## diamond cubic Si in Fd-3m, no. 227, Ta(i), charge +2, spin 3/2, about Td symmetry, nucleus: Ta with 10 Si at 2.49 to 2.79 Å, part of the defect and with the most spin
DD-PBE0 on HSE06 geometries results
remark: sensitive to the k-mesh
spin density integrated over the atom's Voronoi cell: 0.901 electrons